| crystal | case | theory | remark | mean length of the stretching bonds [Å] |
|---|---|---|---|---|
| (101)-oriented alpha-cristobalite SiO₂ with 4.9 Q3 Si-OH surface sites per nm² | band of the Si-O stretch of OH bonded to Si (mixed with the bend of OH bonded to Si; motion of the slab's own bonds; the higher in wavenumber of 2 such; 2 modes per cell) at the reacting site after the step O-H* + SiMe3(OMe) → O-SiMe2(OMe)* + CH4, simulation cell of 1.6 nm² | DFT-PBEsol | the product may have lower forms | 1.625 |